Simulation summary

[rVV10] YAuSTe (space group R-3m), on the lattice of LaAuSTe: lowest zone-centre optic mode frequency (negative when imaginary) = 13.35 cm^-1
[r2SCAN] GaMg2N4Sb (space group Pmn21): cell volume per atom = 12.8 Å³/atom
[PBEsol+DMFT] FI3Na2V (space group Immm): largest persistent d-electron local moment in the paramagnet = 2.982 Bohr magnetons, largest unscreened (instantaneous) d-shell local moment = 3.042 Bohr magnetons
[r2SCAN] Co2NbSb2V (space group P-4m2): E_form = -0.25 eV atom⁻¹